We ran MACE-MPA-0 (machine-learned potential) on ZnPb3Se4 (Pm-3m) (remark: doubtful: the cell and its end members may not have kept one structure) and found that its energy of mixing from PbSe and ZnSe in the Fm-3m structure is 112.6 meV/atom.